Crystal	Space group	Case	Theory	Remark	γ_surf [J/m^2]
(10-1)-oriented Sc4ZrO surface	C2/c	-	r2SCAN	-	1.54
Zr2Si	I4/mcm	(112) surface	r2SCAN+rVV10	-	2.37
(321)-oriented Y12Pd6Al surface	Im-3	-	r2SCAN	-	1.14
(20-1)-oriented Mg2NiTa2O8 surface	C2/c	-	r2SCAN	-	1.33
(010)-oriented SrLaMgNbO6 surface	Pc	-	r2SCAN	-	1.26
(102)-oriented SrAlGeF surface	P4/nmm	-	r2SCAN	-	0.61
(111)-oriented NaCl-type PaN surface	-	-	r2SCAN+rVV10	-	2.58
(210)-oriented ScNi4In surface	F-43m	spin polarisation off	r2SCAN+rVV10	-	2.30
(10-17)-oriented Bi3InS6 surface	R3m	-	r2SCAN+rVV10	-	0.51
(0001)-oriented Bi2GeS4 surface	R3m	-	r2SCAN+rVV10	-	0.17
Mn3As	Cmcm	(001) surface	r2SCAN	perhaps lowered by a distortion	0.84
(100)-oriented MnGeF6 surface	Fm-3m	-	r2SCAN+U	-	0.37